DFT results

1. Zn₂MgTe₃ (Cc, monoclinic): Boltzmann equation in the hybrid HSE06 κ_L anisotropy (max/min) at room temperature from the HSE06 phonon BTE 1.09, lowest directional lattice thermal conductivity at room temperature from the Boltzmann transport equation with HSE06 11.75 W/m-K, mean relative phonon linewidth at room temperature (BTE, HSE06) 0.97 %, HSE06 lattice thermal conductivity κ_lat at room temperature, averaged over x, y and z 12.11 W/m-K
2. B2 CdLa: r2SCAN mass per unit volume 6.88 g/cm3, energy relative to competing phases -27 meV/atom, cohesive energy E_c 2.88 eV atom⁻¹, DOS at E_F 0.99 per eV per atom
3. Pb₃BaTe₄ (R3̄m, rhombohedral), temperature: 600, bands: hse06, carriers: holes, doping: 19: r2SCAN's bands fitted to HSE06's (with spin-orbit coupling) E_g used (HSE06+SOC) 0.67 eV
4. CuNi₂Mn₃P₆O₂₄ (R3, rhombohedral): r2SCAN bulk modulus B_0 130 GPa
5. full-Heusler SnZrCo₂: r2SCAN hyperbolic bandwidth 0.00 eV, chroma √(a*² + b*²) 5, L* colour parameter 76.3, a* (+ red, − green) 4, yellowness (b*) -2, minimum principal-axis plasma energy ħω_p,min 3.18 eV
6. spinel MnCr2S4 (Fd-3m), gap: HSE06: Meep, on r2SCAN with the gap of HSE06 mask-induced best-focus difference between two pitches 5.8 nm, image contrast of the mask's dense lines 97.2 %
7. antiperovskite InTi₃C(100) surface: r2SCAN surface formation energy 1.98 J/m2
8. ZnCs₂Br₄ (Pnma, orthorhombic): r2SCAN magnetization M 0.00 μ_B/atom
9. Zr6CuBi2 (P-62m): r2SCAN r2SCAN resistivity of a square wire of width 8 nm at room temperature 32.3 μΩ·cm
10. defect chalcopyrite In₂CdTe₄: phonons at Γ and the response to a field (r2SCAN+rVV10) static dielectric constant ε_s (AMSET input) 11.5, effective polar optical phonon energy 19 meV
11. ZrMgO₃ (R3̄, rhombohedral): HSE06 computed minimum vertical gap between the valence and conduction bands 6.34 eV, mass per unit volume 4.70 g/cm3, energy relative to competing phases 65 meV/atom
12. CuAl2-type Mn₂B: r2SCAN+DMFT at 600 K with a fixed double counting relative resistivity variation (assumed scattering rate 1/τ → 0.1/τ) 65 %
13. Fe₃Mn₂Si (I4₁/amd, tetragonal): r2SCAN mass per unit volume 7.14 g/cm3, energy relative to competing phases 77 meV/atom, cohesive energy E_c 4.29 eV atom⁻¹, DOS at E_F 0.56 per eV per atom
14. IrY₃O (Cmcm, orthorhombic): r2SCAN, for the best-conducting or the mean polarisation (remark: above a zero of ε1 at 2.11 eV that is too damped to count) E_pl of the lowest plasmon mode (best-conducting or average polarization) 5.85 eV
15. ZnHf₂N (P6₃/mmc, hexagonal): r2SCAN atomic volume 15.5 Å³/atom
16. L12 Au₃Cu: G0W0 from r2SCAN excited-electron lifetime at 2 eV from one-shot GW 15.6 fs, G0W0 electron inelastic mean free path at 2 eV 24.0 nm, G0W0 electron inelastic mean free path at 5 eV 4.6 nm, G0W0 quasiparticle lifetime of holes 2 eV below the Fermi level 18.6 fs, G0W0 hole inelastic mean free path at 2 eV 3.2 nm
17. LuAG (Al₅Lu₃O₁₂): r2SCAN0, of the electrons alone, at long wavelengths birefringence 0.000, refractive index 1.789; vs experimental value: refractive index = 1.84 (garnet, single crystal, at 633 nm)
18. MnCu₄Se₄ (I4̄2m, tetragonal): r2SCAN site magnetic moment (max.) 3.75 Bohr magnetons, spontaneous magnetization 0.21 T, magnitude of the spin polarisation P at the Fermi energy 52 %, energy gain of the FM state over the most stable alternative spin configuration 23 meV per magnetic atom
19. Sr₃Si₂As₄ (C2/c, monoclinic): HSE06 min[E_CB2(k) − E_CB1(k)] for k near the CBM (HSE06, up to 5 eV) 0.30 eV
20. Ce3VO6 (P21/c): r2SCAN+U site magnetic moment (max.) 1.99 Bohr magnetons, spontaneous magnetization 0.41 T, magnitude of the spin polarisation P at the Fermi energy 100 %, energy gain of the FM state over the most stable alternative spin configuration 9 meV per magnetic atom
21. Cd(C₅H₃O₂N₂)(N₃) (P2₁/c, monoclinic): r2SCAN+D4 computed minimum vertical gap between the valence and conduction bands 2.61 eV
22. Fe₁₂Mn₁₇(110) surface (I4̄3m, cubic): r2SCAN surface formation energy 1.72 J/m2
23. CuBSeS (Cc), temperature: 600, bands: hse06, carriers: holes, doping: 19: r2SCAN's bands fitted to HSE06's (with spin-orbit coupling) E_g used (HSE06+SOC) 2.36 eV
24. Ac₂GeO₅ (Pnma, orthorhombic): r2SCAN elastic shear modulus 68 GPa, Young's modulus 175 GPa